When SnSi in F-43m is calculated with PBE, the bulk modulus is 55 GPa. We ran MACE-MPA-0 (machine-learned potential) on Ru2CoNi in Pmmm and found that its bulk modulus is 264 GPa. When InAlPAs in P3m1 is calculated with PET-OMat-S (machine-learned potential), the bulk modulus is 62 GPa. When zinc-blende SiGe in F-43m is calculated with PET-OMat-S (machine-learned potential), the bulk modulus is 72 GPa. We ran r2SCAN+rVV10 on In6P3SbAs2 in P31m and found that its bulk modulus is 62 GPa. When Sr2Al3InS8 in Pm is calculated with PET-OMat-S+D3(BJ) (machine-learned potential), the bulk modulus is 40 GPa. When Hf3Zr in P-6m2 is calculated with PET-OMat-S (machine-learned potential), the bulk modulus is 102 GPa. When YScN2 in C2/m is calculated with SevenNet-0 (machine-learned potential), the bulk modulus is 184 GPa. We ran EAM (force field) on CoCu3 in Pm-3m and found that its bulk modulus is 129 GPa. We ran r²SCAN on AgInTeSe in Pmm2 and found that its bulk modulus is 46 GPa. We ran PBE on CoCuAl in F-43m (remark: doubtful) and found that its bulk modulus is 110 GPa. When PbSiGe18 in Pm is calculated with PET-MAD-S 1.6 (machine-learned potential), the bulk modulus is 59 GPa. When Li9Bi2Sb in Immm is calculated with PET-OMAD-S+D3(BJ) (machine-learned potential), the bulk modulus is 35 GPa. We ran PET-OMAD-S (machine-learned potential) on TiMo3N4 in P-6m2 and found that its bulk modulus is 317 GPa. When ZnTe is calculated with MACE-MPA-0 (machine-learned potential), the bulk modulus is 46 GPa. Measurements on it find a bulk modulus of 50.9 GPa. When Cs3Rb3Cl3IBr2 in Cmm2 is calculated with PBEsol, the bulk modulus is 17 GPa. We ran PET-OMat-S (machine-learned potential) on Ta2Nb2C3N in P3m1 and found that its bulk modulus is 290 GPa. We ran MACE-MPA-0 (machine-learned potential) on WVO4 in Cmmm (remark: doubtful: it relaxed to a cell whose proportions differ from the given one's by over 8%) and found that its bulk modulus is 186 GPa. When GaAlS3 in Cc is calculated with PBEsol, the bulk modulus is 35 GPa. When AgLiSe in F-43m is calculated with PET-OMat-S (machine-learned potential), the bulk modulus is 48 GPa. We ran SevenNet-0+D3(BJ) (machine-learned potential) on Hf2TiSnO8 in Immm and found that its bulk modulus is 199 GPa. We ran SevenNet-0 (machine-learned potential) on BaGa3Sn2 in P-3m1 and found that its bulk modulus is 32 GPa. We ran PET-OMat-S (machine-learned potential) on La2Ni4SiGe3 in Amm2 and found that its bulk modulus is 105 GPa. We ran rigid-ion Morse (force field) on Ba3SrZr2O8 in Amm2 and found that its bulk modulus is 112 GPa.